First-principles data

elemental silicon (Si), carbon interstitial (C_i), charge +1, spin 1/2, about C2v symmetry, nucleus: Si with 1 C at 1.77 Å and 2 Si at 2.29 Å, 1.77 Å from the atom with the most spin by DFT-HSE06 => net spin on the atom (in its Voronoi cell) 0.009 electrons, net s spin on the atom (in its PAW sphere) -0.004 electrons, net p spin on the atom (in its PAW sphere) -0.011 electrons, net d spin on the atom (in its PAW sphere) 0.016 electrons